| Compound | Symmetry | System | Theory | Remark | Result |
|---|---|---|---|---|---|
| ScTaCo2Bi2 | Pmn21 | (100) surface, 4.3 Å film | HISS+SOC | - | electron affinity 3.62 eV |
| TiWGe2Si2 | F222 | - | DFT (PBEsol) | - | bulk modulus 169 GPa |
| BaCuS2 | P4/mmm | - | HSE06 hybrid DFT | - | bulk modulus 55 GPa |
| TaNbPd12Zn2 | I4/mmm | - | HSE06 hybrid DFT | - | calculated band gap 0.00 eV |
| vanadium monoboride | Pnma | neutral vanadium vacancy, supercell size: 32 atoms, chemical potential limit: V-rich | HSE06 hybrid DFT | doubtful: it includes the strain energy of another functional's geometry | formation energy 5.65 eV |
| MgCd3Te4 | Cm | Ga-on-Cd substitution (site 2 of 3), 1 out of 12 | PBE0 | doubtful | calculated widest gap near the Fermi level 1.003 eV; net spin moment of the cell 0.500 μB; largest spin moment on one atom 0.130 μB |
| LaYS2 | R-3m | neutral La vacancy, 28-atom cell | HSE06 hybrid DFT | - | density of states within about 0.4 eV of the Fermi level 0.342 states/eV per atom |
| CaMg4La5(110) surface | P4/mmm | 11.1 Å thick film | HSE06 hybrid DFT | doubtful | density of states within about 0.2 eV of the Fermi level 0.928 states/eV per atom |